Simulation summary

Compound; Symmetry; System; Method; Remark; Result
CaCuBi; F-43m; -; PET-OMAD-S (machine-learned potential); -; volume 23.8 Å³ per atom
MoWGe4; Cmme; 2 + 2 superlattice; DFT (LDA); -; density of states within about 0.4 eV of the Fermi level 0.266 states/eV per atom
hexagonal YSiGe; #191; superlattice with 4/4 periodicity; PET-OMAD-S (machine-learned potential); -; formation energy -0.58 eV per atom
monoclinic ordered Ba0.5Sr0.5CdBiH; #11; superlattice with 2/2 periodicity; DFT-HSE06; -; median energy of the optical transitions 3.378 eV
tetragonal CdLaSi; #109; -; WC; doubtful: it includes the strain energy of another functional's geometry; formation energy -0.49 eV per atom
orthorhombic Ni5Cu5Ti2; #51; superlattice with 2/2 periodicity; EAM (force field); -; "shear modulus (Hill average) 48.74 GPa; Young's modulus (Hill average) 128.3 GPa; Poisson's ratio (Hill average) 0.316; longitudinal speed of sound in a polycrystal 4.747 km/s; transverse speed of sound in a polycrystal 2.461 km/s; elastic Debye temperature 356.7 K"
alpha′-InAg3; #221; -; DFT-HSE06; -; density of states within about 0.4 eV of the Fermi level 0.249 states/eV per atom
AlGaN2; P3m1; 1 + 1 superlattice; PET-MAD-S 1.6 (machine-learned potential); -; volume 10.9 Å³ per atom
cubic PtAg3; #221; -; vdW-DF-cx; doubtful; density of states within about 0.4 eV of the Fermi level 0.289 states/eV per atom
tetragonal CoPt3Fe2; #123; -; DFT-HSE06; -; magnetic moment 1.64 μB per atom
tetragonal Ga4Pt4YLa; #129; superlattice with 2/2 periodicity; DFT-r2SCAN; -; density of states within about 0.4 eV of the Fermi level 0.533 states/eV per atom
tetragonal ZrCa2SiO6; #123; superlattice with 2/2 periodicity; BLYP; -; volume 12.3 Å³ per atom